First-principles data

compound  space group  system  theory  remark  top zone-centre optical mode [cm⁻¹]
Ag1 Au1 In2  P4/mmm, #123  under 10 GPa pressure  DFT (PBEsol)  without LO-TO splitting  199
In2 K3 Rb1 Sb2  Pm, #6  at the lattice parameters of K3RbAg2Sb2  DFT (PBEsol)  without LO-TO splitting  162
SrIn2O4  Pnma  -  HSE06 hybrid DFT  without LO-TO splitting  613
ordered Nb0.5Ta0.5Al  Cmmm, #65  -  DFT (PBEsol)  without LO-TO splitting  336